Computed values

Formula  Case  Functional  Remark  Overall reaction energy per atom removed [eV]
(100) HfF₄ surface  reaction Hf* + 4 F* + 4 C2H6(g) → Hf vacancy + Hf(C2H5)4(g) + 4 HF(g) at a top Hf atom (originally bonded to 6 F), simulation cell with a 1.52 nm² cross-section parallel to the surface  RPBE//r2SCAN+rVV10  r2SCAN+rVV10 missed its lab check on which materials etch  10.95